## YAuTe2 (space group P-421m)
DFT-r2SCAN results
formation energy from the elements: -1.03 eV per atom

## CuAu2TaTe4 (space group P-42m), temperature: 600, bands: hse06, carriers: electrons, doping: 19
AMSET without the carriers' screening of phonons (r2SCAN's bands fitted to HSE06's, with spin-orbit coupling) results
AMSET thermopower at n = 10¹⁹ cm⁻³ and T = 600 K: -500 μV/K
maximum n-type power factor at 600 K (AMSET): 23.5 μW/(cm K²)
(S²σ)_max along the best-performing axis (n-type, T = 600 K, AMSET): 39.2 μW/(cm K²)
n-type power factor anisotropy at 600 K (AMSET, best-axis peak over worst-axis value at the same doping): 2.5
zT_max (n-type, 600 K, assumed κ_lat): 0.99

## ZnBe3Se4 (space group P63mc)
DFT-r2SCAN results
V/N: 18.5 Å³ per atom

## PS2 (space group P-3m1), spin-orbit: if heavy
anisotropic Eliashberg theory in r2SCAN results
Tc (anisotropic Eliashberg, r2SCAN, any SOC correction included): 14.2 K

## RhPdP (space group F-43m)
DFT-PBEsol results
B0: 221 GPa

## LiMgBN2 (space group I-4m2)
a learned potential, harmonic, on a structure that the potential relaxed and DFT didn't results
lowest zone-center optical phonon frequency (MLIP, imaginary shown as negative): 262 cm-1
maximum phonon frequency at Γ from a machine-learned interatomic potential (no NAC): 1717 cm-1
lowest vibrational wavenumber among modes that double the unit cell (machine-learned force field, negative when imaginary): 67 cm-1
wavenumber of the largest imaginary mode from a machine-learned force field (written as negative, 0 if absent): 0 cm-1
highest phonon wavenumber calculated with a machine-learning force field: 1902 cm-1
average vibrational frequency calculated with a machine-learned force field: 539 cm-1

## RaSrGe (space group Pnma), temperature: 300
DFT-HSE06 results
remark: k-mesh untested
lattice thermal conductivity along the most conductive direction at 300 K from the Boltzmann transport equation with HSE06: 0.92 W m⁻¹ K⁻¹
mean phonon thermal conductivity κph at 300 K for isotopically pure material (Boltzmann transport, HSE06): 0.83 W m⁻¹ K⁻¹
phonon thermal conductivity along a at 300 K from the BTE with HSE06 force constants: 0.71 W m⁻¹ K⁻¹
κph,b (300 K, HSE06 BTE): 0.92 W m⁻¹ K⁻¹
lattice part of the thermal conductivity parallel to c at 300 K (Boltzmann transport theory, HSE06 hybrid DFT): 0.84 W m⁻¹ K⁻¹

## TlBi (space group R-3m)
DFT-r2SCAN results
crystal density: 10.80 g/cc
cohesive energy Ec: 2.11 eV per atom
DOS at the Fermi level: 0.564 per eV per atom

## Cs2Sc(HPO3)2Cl (space group P-3m1)
DFT-HSE06 results
calculated Eg: 6.41 eV

## TlCuO (space group I41/a), temperature: 900, bands: hse06, doping: 19
Boltzmann transport at a constant relaxation time (r2SCAN's bands fitted to HSE06's, with spin-orbit coupling) results
thermopower at 900 K for 10¹⁹ cm⁻³ hole doping within the constant scattering time approximation: 619 μV/K
conductivity effective mass m*c for 10¹⁹ cm⁻³ p-type doping at 900 K: 5.33 m₀
Fermi surface complexity factor at a hole concentration of 10¹⁹ cm⁻³ and 900 K: 0.7
p-type PF_max (900 K, τ = 10 fs): 25.3 μW/(cm K²)
(S²σ)_max for hole doping along the highest-PF axis (CRTA, τ = 10 fs, T = 900 K): 56.2 μW/(cm K²)
thermoelectric power factor (PF) anisotropy ratio, best/worst axis, with hole doping optimised for the best axis (T = 900 K): 5.7

## PaNi4As2 (space group P42/mnm)
DFT-r2SCAN results
calculated Eg: 0.00 eV

## KZnInSbAs (space group Pnma)
HSE06+D3 results
calculated direct band gap: 0.52 eV
crystal density: 5.20 g/cc
E_hull (compound itself excluded from the hull): -2 meV/atom